C diffusion along the Σ17 (410)[001] symmetric tilt grain boundary in fcc Ag by PBEsol (remark: the same calculation in r2SCAN missed its lab check) => ΔE_seg (reference: most stable solute site in bulk Ag, negative = segregation favored) -0.69 eV